| formula | case | functional | remark | minimum Ni–Si bond length [Å] | longest Ni–Si bond length [Å] | length of the Ni-C bond to the adsorbed species [Å] |
|---|---|---|---|---|---|---|
| pristine NiSi(010) in the Pnma setting with b as the smallest lattice parameter | surface Ni atom (bonded to 4 Si, and to C of the adsorbate; 0.1 Å above the adsorbate-free surface's top heavy atom) beside intact adsorbed CpH, areal coverage of 0.89 per square nanometer | r2SCAN+rVV10 | the thin slab distorts; the surface is metastable, as it has a lower form | 2.25 | 2.37 | 2.31 |